Formula, Case, Method, Remark, Result
beta-N4Si3, "nitrogen vacancy, charge +2, spin 1/2, on the N site with 3 Si at a mean 1.73 Å, about Cs symmetry, nucleus: Si with 4 N at 1.72 to 1.76 Å, 2.96 Å from the atom with the most spin, mean of 4 alike", r²SCAN on HSE06 geometries, this charge is never the stable one; the isotropic part lacks core polarization, ²⁹Si a_iso -5.59 MHz; ²⁹Si anisotropic hyperfine parameter b (with A∥ = a + 2b) -0.36 MHz
amorphous oxide with a metal composition of In:Ga:Zn = 3:1:2, "O atom (bonded to 3 In at 2.03 to 2.08 Å), defect-free, melt-quenched sample 3", LAK on r²SCAN geometries, such values missed their lab check; a learned potential made the glass, oxygen-17 quadrupolar coupling C_Q 4.31 MHz